First-principles data

According to PBEsol, TiWMoCo (space group Imm2) has an a-axis lattice constant of 3.130 angstrom, a lattice constant b of 4.252 angstrom, a unit-cell parameter c of 8.575 angstrom, a density of 11.25 g/cm³, a nearest-neighbor distance averaged over all atoms of 2.636 angstrom and a distance from tungsten to the closest atom in its first coordination shell of 2.632 angstrom.

At the HSE06 level, ordered Cd₀.₇₅Hg₀.₂₅S (space group #38) (under biaxial strain of +0.75% in the (010) plane) shows an a-axis lattice constant of 4.228 angstrom, a lattice constant b of 10.02 angstrom, a unit-cell parameter c of 10.25 angstrom, a density of 5.092 g/cm³, a nearest-neighbor distance averaged over all atoms of 2.528 angstrom and a distance from mercury to the closest atom in its first coordination shell of 2.530 angstrom.

According to r²SCAN, Ni₄AgSe₈ (space group #216) (uniaxial [111] strain of +1.6%) has an a-axis lattice constant of 10.19 angstrom, a density of 6.114 g/cm³, a nearest-neighbor distance averaged over all atoms of 2.406 angstrom, a distance from silver to the closest atom in its first coordination shell of 2.500 angstrom, a longest Ag bond length in the first coordination shell of 2.510 angstrom and a ⟨ε_⊥⟩ of -0.539 %.

At the r²SCAN level, ScGaAl₂O₆ (space group #164) (uniaxial [0001] strain of +3%) shows an a-axis lattice constant of 3.119 angstrom, a unit-cell parameter c of 12.01 angstrom, a density of 4.343 g/cm³, a nearest-neighbor distance averaged over all atoms of 1.918 angstrom, a distance from oxygen to the closest atom in its first coordination shell of 1.801 angstrom and a longest O bond length in the first coordination shell of 2.112 angstrom.

At the r²SCAN level, ZrTa₄Mo (space group #38) shows an a-axis lattice constant of 4.745 angstrom, a lattice constant b of 3.290 angstrom, a unit-cell parameter c of 14.06 angstrom, a density of 13.79 g/cm³, a nearest-neighbor distance averaged over all atoms of 2.785 angstrom and a distance from tantalum to the closest atom in its first coordination shell of 2.758 angstrom.

At the r²SCAN level, IrNi₃Ge₂Si₂ (space group #6) shows an a-axis lattice constant of 5.276 angstrom, a lattice constant b of 3.414 angstrom, a unit-cell parameter c of 5.891 angstrom, a density of 8.916 g/cm³, a nearest-neighbor distance averaged over all atoms of 2.333 angstrom and a β (conventional cell) of 90.42 degrees.

At the r²SCAN level, TaW3C2N2 (space group Cm) (+1.6% uniaxial strain along [001]) shows an a-axis lattice constant of 7.565 angstrom, a lattice constant b of 2.910 angstrom, a unit-cell parameter c of 7.738 angstrom, a density of 15.40 g/cm³, a nearest-neighbor distance averaged over all atoms of 2.189 angstrom and a distance from carbon to the closest atom in its first coordination shell of 2.189 angstrom.

According to rVV10, C₁₅H₂₆O₃S (space group #1) (1 GPa) (remark: doubtful: the cell may not be fully relaxed) has an a-axis lattice constant of 5.002 angstrom, a lattice constant b of 6.194 angstrom, a unit-cell parameter c of 12.13 angstrom, a density of 1.387 g/cm³ and a change in cell volume of -5.669 %.

According to r²SCAN, Sr₂CoN₂O₈ (space group #12) (8 GPa) (remark: doubtful: the cells may be in different spin or electronic states, so their differences needn't come from the stated change) has an a-axis lattice constant of 11.09 angstrom, a lattice constant b of 4.703 angstrom, a unit-cell parameter c of 6.096 angstrom, a density of 4.202 g/cm³, a nearest-neighbor distance averaged over all atoms of 1.573 angstrom and a distance from oxygen to the closest atom in its first coordination shell of 1.308 angstrom.

According to r²SCAN, delta-Al₃Ni₂ (space group #164) has an a-axis lattice constant of 3.999 angstrom, a unit-cell parameter c of 4.872 angstrom, a density of 4.881 g/cm³ and a nearest-neighbor distance averaged over all atoms of 2.421 angstrom. In experiments on Al3Ni2 (P-3m1), a = 4.04, c = 4.9 Å (D5_13 type) and the density is 4.787 g/cm³ (X-ray).

At the PBEsol level, Co₄NiCu₅ (space group #156) shows an a-axis lattice constant of 2.472 angstrom, a unit-cell parameter c of 20.52 angstrom, a density of 9.358 g/cm³ and a nearest-neighbor distance averaged over all atoms of 2.445 angstrom.

At the r²SCAN+D3(BJ) level, ordered TiS₀.₈Se₁.₂ (space group #12) (C2/m ordered phase, 53% dissimilar pairs) shows an a-axis lattice constant of 13.31 angstrom, a lattice constant b of 3.478 angstrom, a unit-cell parameter c of 13.42 angstrom, a density of 4.498 g/cm³, a nearest-neighbor distance averaged over all atoms of 2.461 angstrom and a β (conventional cell) of 91.00 degrees.